Calculated properties

| Crystal | Symmetry | Case | Functional | Remark | Result |
|---|---|---|---|---|---|
| monoclinic Cs₂Ge₃Te₅ | C2/m, monoclinic | barium atom occupying a cesium lattice site (Ba_Cs), 1 in 6 | DFT (LDA) | - | calculated energy gap between occupied and unoccupied states 0.000 eV |
| hexagonal WSeS | P-6m2, hexagonal | neutral tungsten vacancy (V_W) (next to 6 Se), 24-atom cell | DFT (PBEsol) | doubtful: the moment doesn't fit the electron count, so bands are partly filled on this k-mesh | calculated energy gap between occupied and unoccupied states 0.000 eV |
| trigonal InSiTe₃ | P-31m, trigonal | thallium atom occupying a silicon lattice site (Tl_Si), 25% Tl | r2SCANh | - | calculated energy gap between occupied and unoccupied states 0.000 eV |
| hexagonal FrYO₂ | P6₃/mmc, hexagonal | neutral francium vacancy (V_Fr), 32-atom cell | RS-DDH | - | calculated energy gap between occupied and unoccupied states 0.000 eV |
| trigonal CdZnSSe | P3m1, trigonal | chlorine atom occupying a sulfur lattice site (Cl_S) (next to 4 Cd), 25% Cl | HSEsol | - | calculated energy gap between occupied and unoccupied states 0.000 eV |
| trigonal Mo₃VSeTe₇ | P3m1, trigonal | sulfur atom occupying a tellurium lattice site (S_Te) (site 6 of 7), 1 in 21 | rVV10 | doubtful: the moment doesn't fit the electron count, so bands are partly filled on this k-mesh | calculated energy gap between occupied and unoccupied states 0.000 eV |
| K3SeO4F | I4/mcm | H substituting for F, 1 in 4 | PBEsol+D3 | - | calculated energy gap between occupied and unoccupied states 1.562 eV |
| AgRhF4 | Cmmm | Pd substituting for Rh, 12.5% Pd | DD-r2SCANH | - | calculated energy gap between occupied and unoccupied states 1.787 eV; cell spin magnetic moment 1 μ_B; largest local magnetic moment (spin contribution) 0.861 μ_B |
| triclinic Ga₃AlAs₂Sb₂ | P1, triclinic | silicon atom occupying a gallium lattice site (Si_Ga) (site 2 of 3), 1 in 12 | DFT (PBEsol) | - | calculated energy gap between occupied and unoccupied states 0.000 eV |
| monoclinic In₄Ga₄As₃Sb₅ | Cm, monoclinic | - | MS-B86bl | doubtful: the cell isn't fully relaxed | calculated energy gap between occupied and unoccupied states 0.000 eV |
| InSb | - | - | BLYP | - | calculated energy gap between occupied and unoccupied states 0.000 eV |
| simple hexagonal graphite (C) | - | neutral single vacancy (V_C), 72-atom cell | HSE12s | - | calculated energy gap between occupied and unoccupied states 0.000 eV |